{"formula": "o-HfO2", "sg": "Pca2_1, No. 29", "case": "point defect Sc_Hf, charge 0, spin 1/2, about C1 symmetry, nucleus: O with 2 Hf at 2.02 to 2.11 Å and 1 Sc at 2.16 Å, 2.68 Å from the atom with the most spin", "xc": "DD-PBE0 on HSE06 geometries", "remark": "a lower, rearranged state exists; the electron may be partly the host's own; the sign means little, as η is near 1", "quadrupole coupling eQVzz/h of ¹⁷O [MHz]": -0.91}
{"formula": "near-interface hydrogen interstitial in SiO2/Si(001) model 3", "case": "amorphous SiO2 layer, 1.3 Å away from interface 1, bonded to 1 silicon atom(s) when the charge is +1 and 1 when it is -1", "xc": "TASK", "remark": "one site in one model; its rebonding leaves an atom further out short of a bond; the H stays a proton, with its electrons on the stack's own atoms; the same calculation in HSE06 missed its lab check", "effective correlation energy U (charge 0) [eV]": -0.52}
{"formula": "gas-phase reaction [Ca(NH2)2]2 → 2 Ca(NH2)2", "xc": "a collision-limit estimate on ωB97M-V//PBE0-D3(BJ)", "remark": "not checked against measurements", "log10 of an upper bound on the high-pressure rate constant in s⁻¹ (200 °C)": -13.3, "log10 of an upper bound on the high-pressure rate constant in s⁻¹ (300 °C)": -7.7, "log10 of an upper bound on the high-pressure rate constant in s⁻¹ (400 °C)": -3.8}
{"formula": "O vacancy near the amorphous HfO2/amorphous Al2O3 interface", "case": "d = 1.9 Å from interface 1 into a-HfO2, local coordination 3 × Hf", "xc": "r2SCAN", "remark": "one site in one model; one charge is only metastable; the glass itself may hold the carrier; the defect moves or rebonds away from this site; a lower structure may be missing; the same calculation in HSE06 missed its lab check", "transition level above valence band of amorphous HfO2 (+2/+1) [eV]": 4.67}
{"formula": "amorphous Ga-Zn oxide (Ga:Zn = 1:5)", "case": "Zn atom (bonded to 3 O and 1 H; to 4 O without the defect; 1.93 Å from the defect) at an O vacancy holding one H (charge +1; as H on metal; the missing O was bonded to 1 Ga and 3 Zn; nearest metals Ga at 1.8 Å, Zn at 2.0 Å, Zn at 2.5 Å, Zn at 2.7 Å and Ga at 3.2 Å)", "xc": "r2SCAN", "remark": "such values missed their lab check; a learned potential made the glass", "quadrupole coupling C_Q of ⁶⁷Zn [MHz]": -38.1, "field-gradient asymmetry η": 0.49}
{"formula": "hydroxylated α-cristobalite SiO2(101) (single silanols, 4.9 OH/nm²)", "case": "surface O atom (bonded to H and Si, and to W of the adsorbate; donating an H bond to O; 0.2 Å below the adsorbate-free surface's top heavy atom) beside intact adsorbed WO2Cl2, adsorbate coverage of 0.61 per nm²", "xc": "r2SCAN ΔSCF on r2SCAN+rVV10 geometries", "remark": "its lab check passed, but had no case like this", "core-level O 1s binding energy (from the vacuum level of the adsorbate-free surface, calibrated to one measured line) [eV]": 538.96, "core-level O 1s binding-energy shift (relative to the substrate's own line) [eV]": 0.99, "initial-state part of the O 1s shift (relative to the substrate's own line) [eV]": 0.91, "final-state (screening) part of the O 1s shift (relative to the substrate's own line) [eV]": 0.08}
{"formula": "dissociative ionization of ZrCl3(hmds) in the gas phase forming the ZrCl3⁺ fragment ion, neutral bis(trimethylsilyl)amido and 2 electrons", "case": "hmds: bis(trimethylsilyl)amido", "xc": "B2GP-PLYP-D3(BJ)//ωB97X-D3(BJ)", "remark": "not checked against measurements", "thermochemical threshold energy at 0 K [eV]": 12.76}
{"formula": "atomic F adsorbed on Si-terminated Mo3Si(110) precovered with 5.9 F per nm²", "case": "1.35 nm² cell", "xc": "rev-vdW-DF2", "shortest bond from adsorbate F to surface Si [Å]": 1.68, "shortest bond from adsorbate F to surface Mo [Å]": 2.44}
{"formula": "4-layer GaSe slab in the AbbA/CaaC/AccA/CaaC stacking order", "case": "sites labeled bottom to top, uppercase for anions and lowercase for cations", "xc": "rev-vdW-DF2", "remark": "not checked against measurements", "lattice constant (fixed at the lone layer's) [Å]": 3.783, "electrostatic potential step (vacuum above minus below) [mV]": 24.6, "out-of-plane 2D polarization (positive upward) [pC/m]": 0.218}
{"formula": "amorphous oxide with a metal composition of In:Ga:Zn = 5:1:6", "case": "In atom (bonded to 5 O; 3.93 Å from the defect) at interstitial H (charge -1; as H on metal; nearest metals Zn at 1.7 Å, In at 1.9 Å, Zn at 2.2 Å, Zn at 3.3 Å and Zn at 3.3 Å)", "xc": "r2SCAN", "remark": "such values missed their lab check, which had only other elements; a learned potential made the glass; usually not the lowest form at this charge", "quadrupole coupling C_Q of ¹¹⁵In [MHz]": 200, "field-gradient asymmetry η": 0.46}
{"formula": "the gas-phase dissociative electron attachment e⁻ + ScEt3 → ScEt2 + C2H5⁻", "xc": "PBE0-D3(BJ)//ωB97X-D3(BJ)", "remark": "not checked against measurements", "thermochemical threshold energy at 0 K [eV]": 3.15}
{"formula": "an O vacancy near the interface of orthorhombic HfO2(100) on amorphous SiO2", "case": "5.0 Å into the amorphous SiO2 from interface 1, total charge +1, reaction: Si-H-Si → Si-Si + H on a nearby anion", "xc": "r2SCAN", "remark": "one path at one site in one model; may include a change elsewhere in the stack; not checked against measurements", "forward barrier [eV]": 1.53}
{"formula": "cubic Sc2O3", "sg": "Ia-3, No. 206", "case": "point defect As_i, ground-state configuration along the migration path", "xc": "PBEsol", "remark": "not checked against measurements", "relaxation volume (charge -1, Fermi level at the valence band top) [Å³]": 19.5, "relaxation volume (charge -1, Fermi level at the conduction band bottom) [Å³]": 18.5}
{"formula": "4H-SiC", "sg": "P63mc", "case": "Mg on Si's site next to interstitial F, 4H polytype, charge +1, spin 1, on the quasi-cubic site of Si, about Cs symmetry, nucleus: Si with 4 C at 1.85 to 1.95 Å and 1 Mg at 2.58 Å, 1.87 Å from the atom with the most spin, mean of 2 alike", "xc": "HSE06", "remark": "the isotropic part lacks core polarization", "isotropic ²⁹Si hyperfine coupling a [MHz]": 13.8, "axial ²⁹Si hyperfine coupling b (A∥ = a + 2b) [MHz]": -0.59}
{"formula": "sphalerite ZnTe", "case": "point defect Al_Zn, lowest-energy configuration for each charge state", "xc": "HSE06", "remark": "not checked against measurements", "relaxation volume (charge +1, Fermi level at the valence band top) [Å³]": 6.0, "relaxation volume (charge +1, Fermi level at the conduction band bottom) [Å³]": 23.5, "slope of the formation energy with tensile biaxial strain in the (001) plane (charge +1, Fermi level at the valence band top) [meV/%]": -16, "slope of the formation energy with tensile strain under uniaxial stress along [110] (charge +1, Fermi level at the valence band top) [meV/%]": -8}
{"formula": "β-Si3N4(0001) surface with 6.0 NH2 and 6.0 NH groups per nm²", "case": "surface N atom (bonded to 2 H and Si, and to Zr of the adsorbate; 0.2 Å above the adsorbate-free surface's top heavy atom) beside the adsorbed product of the step N-H* + Zr(NEtMe)4 → N-Zr(NEtMe)3* + HNEtMe, adsorbate coverage of 0.67 per nm²", "xc": "r2SCAN on r2SCAN+rVV10 geometries", "remark": "the product may have lower forms", "Bader charge of N (ground state) [e]": -1.62, "Bader charge of N (with the core hole, counting its charge) [e]": -1.44}
{"formula": "bare Mo(110)", "case": "surface Mo atom (bonded to 10 Mo, and to Zn of the adsorbate; level with the adsorbate-free surface's top heavy atom; one of 3 alike) beside intact adsorbed ZnMe2, coverage 0.89 per nm²", "xc": "r2SCAN+rVV10", "remark": "at best metastable, as a reacted form is lower", "shortest bond length Mo-Mo [Å]": 2.63, "longest bond length Mo-Mo [Å]": 3.16, "bond length Mo-Zn (to the adsorbate) [Å]": 3.09}
{"formula": "θ-Al2O3", "sg": "C2/m, No. 12", "case": "interstitial C diffusion, path: the lowest for long-range travel along one line, charge -2", "xc": "PBEsol", "remark": "not checked against measurements", "lowest principal value of the saddle's elastic dipole less the ground state's orientation average (positive if it expands the crystal) [eV]": -12.5, "middle principal value of the saddle's elastic dipole less the ground state's orientation average (positive if it expands the crystal) [eV]": -2.8, "highest principal value of the saddle's elastic dipole less the ground state's orientation average (positive if it expands the crystal) [eV]": 3.4}
{"formula": "perovskite CaTiO3 with 1 W for Ti and 1 Ca vacancy in 8 formula units", "case": "lowest arrangement found, stress-free, space group P1, pseudocubic axes a ≤ b ≤ c", "xc": "LDA", "remark": "the same calculation in r2SCAN+rVV10 missed its lab check; the perovskite cell's tilts and polarity may come from its cation order; the cell is polar, so this may be a frozen ferroelectric's response", "soft-mode frequency along a [cm-1]": 66, "soft-mode frequency along b [cm-1]": 89, "soft-mode frequency along c [cm-1]": 66, "soft-mode share of the ionic permittivity along a": 0.27, "soft-mode share of the ionic permittivity along b": 0.20, "soft-mode share of the ionic permittivity along c": 0.12}
{"formula": "Ga-Zn-O in the amorphous phase (Ga:Zn at. ratio 2:1)", "case": "O atom (bonded to 3 Ga; 3.09 Å from the defect) at interstitial H (charge +1; as a hydroxyl; nearest metals Ga at 2.3 Å, Zn at 2.5 Å, Zn at 2.5 Å, Ga at 2.9 Å and Ga at 3.1 Å)", "xc": "r2SCAN", "remark": "such values missed their lab check; a learned potential made the glass", "quadrupole coupling C_Q of ¹⁷O [MHz]": 6.13, "field-gradient asymmetry η": 0.58}
{"formula": "β-Ga2O3", "sg": "C2/m", "case": "Fe on Ga's site next to Zn on Ga's site, charge 0, spin 2, on the Ga site with 4 O at a mean 1.84 Å and the Ga site with 6 O at a mean 2.00 Å, about C1 symmetry, nucleus: O with 1 Fe at 1.75 Å, 1 Zn at 2.03 Å and 1 Ga at 2.05 Å, 1.75 Å from the atom with the most spin", "xc": "HSE06", "net p spin on the atom (in its PAW sphere) [electrons]": 0.026}
{"formula": "HfO2/SiO2 on strained Si0.75Ge0.25(001) lattice-matched in plane to Si", "case": "Hf atom (bonded to 6 O at 1.95 to 2.49 Å; 0.8 Å into the amorphous SiO2 from the SiO2/HfO2 interface nearest the channel's lower face) in a stack", "xc": "HSE06 ΔSCF", "remark": "atoms' shifts narrowly missed their lab check; one small model of the interface; the alloy is an ordered stand-in; a final state kept from drawing electrons into an empty level; the frozen core made Hf's shifts 21% too large in test molecules; includes this model's interface dipole", "core-level Hf 4f binding-energy shift (relative to the mean line inside the amorphous HfO2) [eV]": 0.48}
{"formula": "gaseous P(SiMe3)Cl2", "case": "name: dichloro(trimethylsilyl)phosphine", "xc": "binary-encounter-Bethe (BEB) theory on G0W0 levels//ωB97X-D3(BJ)", "remark": "not checked against measurements", "total electron-impact ionization cross section at 10 eV [Å²]": 0.229, "total electron-impact ionization cross section at 12 eV [Å²]": 0.936, "total electron-impact ionization cross section at 15 eV [Å²]": 3.64, "total electron-impact ionization cross section at 20 eV [Å²]": 9.51, "total electron-impact ionization cross section at 30 eV [Å²]": 17.3, "total electron-impact ionization cross section at 50 eV [Å²]": 23.0}
{"formula": "a bilayer of MoSiGeN4 (N-Ge-N-Mo-N-Si-N from the bottom) on MoSi2N4 in AbBcBbA BaAcAaB stacking", "case": "sites lettered from the bottom, anions in capitals, strained to a common lattice", "xc": "LDA", "remark": "not checked against measurements", "valence band maximum relative to the vacuum above [eV]": -4.812, "conduction band minimum relative to the vacuum above [eV]": -3.921}
{"formula": "Cu(100) (clean surface)", "case": "N atom (in C6H18N3Ti; bonded to 2 C and Ti, and to Cu of the surface) of the adsorbed product of the step Ti(NMe2)4 → Ti(NMe2)3* + NMe2*, adsorbate coverage of 0.99 per nm²", "xc": "r2SCAN ΔSCF on r2SCAN+rVV10 geometries", "remark": "not checked against measurements; the product may have lower forms", "core-level N 1s binding-energy shift (relative to N bonded to 2 C and Ti in gaseous Ti(NMe2)4, after adding the adsorbate-free surface's work function) [eV]": 0.26, "initial-state part of the N 1s shift (relative to N bonded to 2 C and Ti in gaseous Ti(NMe2)4, after adding the adsorbate-free surface's work function) [eV]": 2.42, "final-state (screening) part of the N 1s shift (relative to N bonded to 2 C and Ti in gaseous Ti(NMe2)4, after adding the adsorbate-free surface's work function) [eV]": -2.16}
{"formula": "In-Ga-O in the amorphous phase (In:Ga at. ratio 1:5)", "case": "O atom (neighbours Ga at 1.84 Å (which has 4 O), Ga at 1.84 Å (4 O), Ga at 1.96 Å (5 O); 2.37 Å from the defect) at an O vacancy (charge +2; the missing O was bonded to 3 Ga; nearest metals Ga at 2.1 Å, Ga at 2.3 Å, Ga at 2.7 Å, Ga at 2.7 Å and Ga at 3.8 Å), 1 eV broadening, energies calibrated against the measured ZnO peak", "xc": "r2SCAN with half a core hole", "remark": "such values missed their lab check; a learned potential made the glass", "onset of the O K-edge absorption (where the cross-section reaches 0.25 Mb) [eV]": 532.65, "centroid of the O K-edge absorption (over 528 to 548 eV) [eV]": 539.57, "peak energy of the O K-edge absorption (1st of 2 peaks) [eV]": 535.7, "peak energy of the O K-edge absorption (2nd of 2 peaks) [eV]": 541.5}
{"formula": "unmodified cobalt (0001)", "case": "ordered monolayer of the carboxylic acid C8H8O2 (R-COOH → RCOO* + ½ H2, R = benzyl), grafting density 4.76 molecules/nm², 2 per simulation cell", "xc": "optB88-vdW on rev-vdW-DF2 geometries", "remark": "not checked against measurements; noisy by about 0.05 eV", "work function of the uncoated surface [eV]": 5.23}
{"formula": "bare GaAs(110)", "case": "surface As atom (bonded to 3 Ga, and to Si of the adsorbate; 0.4 Å below the adsorbate-free surface's top heavy atom) beside reacted Si2Cl6 (split into Cl5Si2 (on As) and Cl (on Ga)), coverage 0.74 per nm²", "xc": "PBEsol ΔSCF on r2SCAN+rVV10 geometries", "remark": "its lab check passed, but had no case like this; its calibration, in a metal, may not carry over; other products may be lower", "core-level As 3d5/2 binding energy (from the vacuum level of the adsorbate-free surface, calibrated to one measured line) [eV]": 46.21}
{"formula": "a-HfO2 on a-In3GaZn2O8", "case": "O atom (bonded to 1 Ga at 1.87 Å and 2 In at 2.07 to 2.22 Å; 3.4 Å from the defect's centre; 3.1 Å into the amorphous In3GaZn2O8 from the interface) at an O vacancy with added 2 H (charge +2; 1.3 Å into the amorphous In3GaZn2O8 from the interface) in a stack", "xc": "HSE06 ΔSCF", "remark": "atoms' shifts narrowly missed their lab check; one small model of the interface", "core-level O 1s binding-energy shift (relative to the same atom without the defect) [eV]": 0.41}
{"formula": "reaction Al(N(CH3)2)2I* → Al(N(CH3)2)2* + I* on Al/Cu-terminated θ-CuAl2(101)", "xc": "RPBE//rev-vdW-DF2", "activation barrier from the adsorbed reactant [eV]": 0.45, "energy of the transition state relative to the gas-phase reactant [eV]": -0.44}
{"formula": "TiTaN2", "sg": "I41/amd", "case": "neutral Ti vacancy, removed Ti referred to the pure element", "xc": "r2SCAN", "remark": "not checked against measurements; the real crystal is probably full of vacancies, unlike this ideal one", "defect formation energy [eV]": 1.0}
{"formula": "hexagonal wurtzite CdSe (P6₃mc) containing 4.9×10²⁰ I per cm³ on Se sites, 2.78% of them", "case": "periodic doping, neutral charge state, lattice vectors held at pristine r2SCAN+rVV10 values, SOC off", "xc": "LAK on r2SCAN geometries", "remark": "the same calculation in HSE06 missed its lab check", "calculated change in the band gap (undoped host with as many electrons in jellium) [eV]": -0.003, "rise of the absorption edge (undoped host with as many electrons in jellium) [eV]": 1.157, "optical effective mass (undoped host with as many electrons in jellium) [m_e]": 0.337, "unscreened plasma energy (undoped host with as many electrons in jellium) [eV]": 1.41}